First-principles data

r2SCAN with HSE06 band edges gives an antimony dopant on a germanium site in monoclinic GeTe$_2$O$_6$ [P2$_1$/c] (growth conditions most conducive to defect formation) a defect formation enthalpy with the Fermi energy at midgap of 0.11 eV.

r2SCAN with HSE06 band edges gives Sn on Mg's site in MgSnN2 [I-42d] (in equilibrium with the phases into which the crystal would decompose) (remark: further charges may be stable) a defect formation enthalpy with the Fermi energy at midgap of -0.49 eV.

r2SCAN with HSE06 band edges predicts that a native tantalum interstitial in gamma-tantalum oxynitride (growth conditions most conducive to defect formation) has a defect formation enthalpy with the Fermi energy at midgap of -0.46 eV.

r2SCAN with HSE06 band edges gives a magnesium dopant on a scandium site in wolframite-type scandium tantalate (growth conditions most conducive to defect formation) (remark: further charges may be stable) a defect formation enthalpy with the Fermi energy at midgap of -0.19 eV.

r2SCAN with HSE06 band edges gives Si on Al's site in Ba3Al2F12 [Pnnm] (in the growth that favours it most) a defect formation enthalpy with the Fermi energy at midgap of -0.24 eV.

r2SCAN with HSE06 band edges predicts that a native titanium interstitial in triclinic TiHf$_7$O$_{16}$ [P1] (growth conditions most conducive to defect formation) (remark: further charges may be stable) has a defect formation enthalpy with the Fermi energy at midgap of -0.45 eV.

r2SCAN+rVV10 with HSE06 band edges gives a niobium dopant on a vanadium site in alpha-vanadium pentoxide (growth conditions most conducive to defect formation) a defect formation enthalpy with the Fermi energy at midgap of 0.72 eV.

r2SCAN with HSE06 band edges gives a chlorine dopant on an oxygen site in triclinic AlGa$_3$O$_6$ [P$\bar{1}$] (most favourable growth environment for this defect, position 2i, (x, y, z) = (0.23, 0.33, 0.39)) (remark: further charges may be stable) a defect formation enthalpy with the Fermi energy at midgap of 0.62 eV.

r2SCAN with HSE06 band edges gives a gallium antisite on the magnesium site in orthorhombic GaMgF$_5$ [C222$_1$] (growth conditions most conducive to defect formation) a defect formation enthalpy with the Fermi energy at midgap of -1.06 eV.

r2SCAN+rVV10 with HSE06 band edges predicts that Mn on Cu's site in Cu2SiTe3 [Cc] (site 4a at 0.01 0.25 0.5, in the growth that favours it most) has a defect formation enthalpy with the Fermi energy at midgap of 0.98 eV.

r2SCAN with HSE06 band edges gives a calcium dopant on a hafnium site in polar orthorhombic hafnium oxide [Pca2$_1$] (growth conditions most conducive to defect formation) (remark: further charges may be stable) a defect formation enthalpy with the Fermi energy at midgap of -0.38 eV.

r2SCAN with HSE06 band edges predicts that Hf on Ca's site in Ca2HfO4 [Pbam] (in the growth that favours it most) (remark: further charges may be stable) has a defect formation enthalpy with the Fermi energy at midgap of -2.07 eV.